[ωB97M-V/SMD//B3LYP-D4] intermediate in the aqueous oxidation of the Si-H bond of Si(SiH3)3-H (a cluster model of silicon) by H2O2, 1 further explicit water, etchant at 1 mol/L, multistep oxidation; at this point: adduct: Si-H Wiberg bond order (bond to the leaving group) = 0.75, intrinsic atomic orbital charge on the central Si = 0.20 e, intrinsic atomic orbital charge on the leaving H = -0.26 e, Si-O Wiberg bond order (new bond) = 0.28
[ωB97M-V/SMD//B3LYP-D4] the second intermediate in the aqueous cleavage of the Si-H bond of Si(OSiH3)(SiH3)2-H (a cluster model of silicon's native oxide) by HF with H3O⁺, 3 further explicit waters, etchant at 1 mol/L, its parts already together, associative path; at this point: adduct: Si-H Wiberg bond order (bond to the leaving group) = 0.92, intrinsic atomic orbital charge on the central Si = 0.67 e, intrinsic atomic orbital charge on the leaving H = -0.15 e, Si-F Wiberg bond order (new bond) = 0.27
[ωB97M-V/SMD//B3LYP-D4] first intermediate in the aqueous cleavage of the Si-H bond of Si(SiH3)(OH)2-H (a cluster model of silicon) by NH2O⁻, 3 further explicit waters, etchant at 1 mol/L, associative path; at this point: adduct: Si-H Wiberg bond order (bond to the leaving group) = 0.83, intrinsic atomic orbital charge on the central Si = 1.24 e, intrinsic atomic orbital charge on the leaving H = -0.25 e
[ωB97M-V/SMD//B3LYP-D4] first intermediate in the aqueous cleavage of the Si-H bond of Si(CH3)3-H (a cluster model of hydrogen-rich SiC or SiCO) by OH⁻, 3 further explicit waters, etchant at 1 mol/L, associative path; at this point: adduct: Si-H Wiberg bond order (bond to the leaving group) = 0.63, intrinsic atomic orbital charge on the central Si = 1.29 e, intrinsic atomic orbital charge on the leaving H = -0.35 e, Si-O Wiberg bond order (new bond) = 0.36